Simulation summary

r²SCAN predicts that Ti in bcc W at the Σ = 3 symmetric tilt boundary, GB plane (111), rotation axis [1-10] (most stable site, solute coverage of 1 atom per 0.70 nm²) has a shortest Ti-W distance from the solute of 2.90 Å, a Bader charge of the Ti solute of 1.37 e, a Hirshfeld magnetic moment of the Ti solute of 0.00 μB and a Voronoi volume of the Ti solute of 19.3 Å³.